Compound & Theory & Remark & Result \\
\hline
antiphase boundary on (1 1 1) with displacement vector 1/2[1 -1 0] in L12 Al3Sc & r²SCAN & - & excess volume per unit area 0.20 angstrom; closest Al-Al approach 2.79 angstrom; closest Al-Sc approach 2.81 angstrom; closest Sc-Sc approach 3.12 angstrom \\
asymmetric 90° grain boundary (1 0 0)/(0 1 0) in δ-Ni2Si & r²SCAN & - & excess volume per unit area 0.21 angstrom; closest Si-Si approach 2.57 angstrom; closest Si-Ni approach 2.19 angstrom; closest Ni-Ni approach 2.31 angstrom \\
asymmetric [111] tilt grain boundary in fcc Ir with misorientation angle 56.4° and boundary planes (-5 9 -4)/(-18 7 11) & r²SCAN & may depend on the cell's size & excess volume per unit area 0.29 angstrom; closest Ir-Ir approach 2.44 angstrom \\
asymmetric grain boundary in Os$_{2}$Al$_{3}$-type Ru$_{2}$Al$_{3}$ with boundary planes (1 0 1) and (-5 -1 -2) and a misorientation angle of 70° & r²SCAN & - & excess volume per unit area 0.29 angstrom; closest Al-Al approach 2.51 angstrom; closest Al-Ru approach 2.36 angstrom; closest Ru-Ru approach 2.58 angstrom \\
asymmetric 65° (-1 1 -8)/(7 1 2) interface in a bicrystal of C11b MoSi$_{2}$ & r²SCAN & - & excess volume per unit area 0.45 angstrom; closest Si-Si approach 2.32 angstrom; closest Si-Mo approach 2.43 angstrom; closest Mo-Mo approach 3.05 angstrom \\
asymmetric 48.2° grain boundary (5 -7 1)/(-1 -1 1) (Σ15) in bcc Mo & r²SCAN & - & excess volume per unit area 0.23 angstrom; closest Mo-Mo approach 2.41 angstrom \\
asymmetric 51.7° grain boundary (6 -8 5)/(2 0 -1) (Σ25) in CsCl-type NiAl & r²SCAN & may depend on the cell's size & excess volume per unit area 0.27 angstrom; closest Al-Al approach 2.57 angstrom; closest Al-Ni approach 2.28 angstrom; closest Ni-Ni approach 2.38 angstrom \\
asymmetric 48.2° grain boundary (5 -7 1)/(-1 -1 1) (Σ15) in CsCl-type IrAl & r²SCAN & - & excess volume per unit area 0.49 angstrom; closest Al-Al approach 2.65 angstrom; closest Al-Ir approach 2.36 angstrom; closest Ir-Ir approach 2.57 angstrom \\
asymmetric 61.9° grain boundary (1 -5 5)/(-7 -1 1) (Σ17) in bcc Nb & r²SCAN & may depend on the cell's size & excess volume per unit area 0.14 angstrom; closest Nb-Nb approach 2.51 angstrom \\
asymmetric grain boundary in MnP-type NiSi with boundary planes (1 0 0) and (0 1 0) and a misorientation angle of 90° & r²SCAN & - & excess volume per unit area 0.09 angstrom; closest Si-Si approach 2.49 angstrom; closest Si-Ni approach 2.20 angstrom; closest Ni-Ni approach 2.40 angstrom \\